Crystal & Symmetry & Theory & Result \\
\hline
LaRuGeN & P4/nmm & r2SCAN & imaginary part of the dielectric constant due to interband transitions at 0.5 eV 31; imaginary part of the dielectric constant due to interband transitions at 0.75 eV 24; imaginary part of the dielectric constant due to interband transitions at 1 eV 11; imaginary part of the dielectric constant due to interband transitions at 1.25 eV 8.6; imaginary part of the dielectric constant due to interband transitions at 1.5 eV 5.0; imaginary part of the dielectric constant due to interband transitions at 2 eV 11 \\
LaPdSi3 & I4mm, No. 107 & r2SCAN & La 5d contribution to N(E_F) in states per eV per La atom 0.24; La 4f contribution to N(E_F) in states per eV per La atom 0.093; Pd 4d contribution to N(E_F) in states per eV per Pd atom 0.11; Si 3p contribution to N(E_F) in states per eV per Si atom 0.20 \\
AgO8S2Ti & C2/m, No. 12 & r²SCAN+U & mean atoms-in-molecules (AIM) charge on Ag 0.81 e; mean atoms-in-molecules (AIM) charge on Ti 2.18 e; mean atoms-in-molecules (AIM) charge on S 4.10 e; mean atoms-in-molecules (AIM) charge on O -1.40 e \\
AuPd2Y3 & P4/mmm, No. 123 & r2SCAN & main component V_zz of the EFG tensor at Pd -0.62 ×10²¹ V/m²; η of the EFG at Pd 0.00; Pd NQCC (absolute value) 9.83 MHz; max. NQR freq. (Pd) 2.95 MHz \\